1. ThRhPd2 in P4/mmm: phonons alone in r²SCAN, at 300 K electron mean free path λ at 300 K (r2SCAN) 15.1 nm
2. Ag2YbSi2 in I4/mmm: phonons alone in r²SCAN, at 300 K electron mean free path λ at 300 K (r2SCAN) 13.7 nm
3. tetragonal tungsten disilicide in I4/mmm: phonons alone in r²SCAN, at 300 K electron mean free path λ at 300 K (r2SCAN) 51.4 nm
4. GaZnNb4C2 in P-6m2: phonons alone in r²SCAN, at 300 K electron mean free path λ at 300 K (r2SCAN) 5.3 nm
5. ZnBeSc2 in Fm-3m: phonons alone in r²SCAN, at 300 K electron mean free path λ at 300 K (r2SCAN) 4.7 nm
6. ZrTeSe in P-3m1: phonons alone in r²SCAN, at 300 K electron mean free path λ at 300 K (r2SCAN) 5.1 nm
7. PdBaAs in P-6m2: phonons alone in r²SCAN, at 300 K electron mean free path λ at 300 K (r2SCAN) 5.8 nm
8. Pt2Li2H3 in Cmmm: phonons alone in r²SCAN, at 300 K electron mean free path λ at 300 K (r2SCAN) 24.7 nm
9. RuBaP in P4/nmm: phonons alone in r²SCAN, at 300 K electron mean free path λ at 300 K (r2SCAN) 7.7 nm
10. AlNaSi in P4/nmm: phonons alone in r²SCAN, at 300 K electron mean free path λ at 300 K (r2SCAN) 8.4 nm
11. CuSrSi in P63/mmc: phonons alone in r²SCAN, at 300 K electron mean free path λ at 300 K (r2SCAN) 7.1 nm
12. Cd2Pt2Ba in I4/mmm: phonons alone in r²SCAN, at 300 K electron mean free path λ at 300 K (r2SCAN) 11.2 nm
13. Li3Pd2 in R-3m: phonons alone in r²SCAN, at 300 K electron mean free path λ at 300 K (r2SCAN) 33.8 nm
14. Ni2ZrSi2 in I4/mmm: phonons alone in r²SCAN, at 300 K electron mean free path λ at 300 K (r2SCAN) 8.5 nm
15. Ta3C2 in R-3m: phonons alone in r²SCAN, at 300 K electron mean free path λ at 300 K (r2SCAN) 9.5 nm
16. Li3H2 in R-3m: phonons alone in r²SCAN, at 300 K electron mean free path λ at 300 K (r2SCAN) 20.2 nm
17. AlPdMgLi in F-43m: phonons alone in r²SCAN, at 300 K electron mean free path λ at 300 K (r2SCAN) 16.7 nm
18. Ca2Pt2Be in Immm: phonons alone in r²SCAN, at 300 K electron mean free path λ at 300 K (r2SCAN) 13.6 nm
19. ScRhPd2H2 in C2: phonons alone in r²SCAN, at 300 K electron mean free path λ at 300 K (r2SCAN) 12.6 nm
20. Sn4Co4Pa3Th in I-42m: phonons alone in r²SCAN, at 300 K electron mean free path λ at 300 K (r2SCAN) 1.7 nm
21. Ga2Ra in P6/mmm: phonons alone in r²SCAN, at 300 K electron mean free path λ at 300 K (r2SCAN) 3.8 nm
22. Al2Cu3La in Cmmm: phonons alone in r²SCAN, at 300 K electron mean free path λ at 300 K (r2SCAN) 9.0 nm
23. In2Ba in Imma: phonons alone in r²SCAN, at 300 K electron mean free path λ at 300 K (r2SCAN) 15.1 nm
24. ZnCu2Pt in P4/mmm: phonons alone in r²SCAN, at 300 K electron mean free path λ at 300 K (r2SCAN) 29.7 nm